DFT results

| crystal | system | functional | remark | ε(0/-1) above the valence band of orthorhombic-phase HfO2 [eV] |
|---|---|---|---|---|
| H interstitial near the o-HfO2(100)/a-SiO2 interface | 6.1 Å into the orthorhombic HfO2 from interface 2, bonded to 1 O at charge +1, bonded to 2 Hf at charge -1 | TASK | one site in one model; a metastable level in HSE06; the H stays a proton, with its electrons on the stack's own atoms; the same calculation in HSE06 missed its lab check | 1.78 |